DFT results

| Crystal | Method | Remark | Adsorption energy relative to the free atom (negative = bound) [eV] |
|---|---|---|---|
| single molybdenum adatom on Cu(100) whose surface layer is a quarter Pb | RPBE | the same calculation in r2SCAN+rVV10 missed its lab check on metal adatoms; the adatom is metastable, as it's lower once it enters or rearranges the surface; functionals disagree on its spin; the added element's arrangement is assumed | -1.919 |
| isolated Ru adatom on a monolayer of W grown pseudomorphically on Ru(0001) | GGA-PBEsol | the same calculation in r2SCAN+rVV10 missed its lab check on metal adatoms; the added element's arrangement is assumed | -7.518 |
| a single Cu adatom on Mo(110) | GGA-PBEsol | the same calculation in r2SCAN+rVV10 missed its lab check on metal adatoms | -3.727 |